Calculated properties

a shorted capacitor of wurtzite AlN (0001) between MoSi2(110) electrodes, 8 cation planes thick, tetragonal MoSi2 strained to fit the film, abrupt single-domain model, polarized from bottom to top, with one N vacancy in the outermost layer at the bottom interface, one per 75 Å², neutral cell, planes counted from the interface that the polarization points away from | r2SCAN+rVV10 (remark: not checked against measurements; an electrode reconstructed) | energy shift of the bands in cation layer 1 upon defect formation (E_F set to zero): -0.28 eV | energy shift of the bands in cation layer 2 upon defect formation (E_F set to zero): -0.23 eV | energy shift of the bands in cation layer 3 upon defect formation (E_F set to zero): -0.20 eV | energy shift of the bands in cation layer 4 upon defect formation (E_F set to zero): -0.16 eV | energy shift of the bands in cation layer 5 upon defect formation (E_F set to zero): -0.11 eV | energy shift of the bands in cation layer 6 upon defect formation (E_F set to zero): -0.07 eV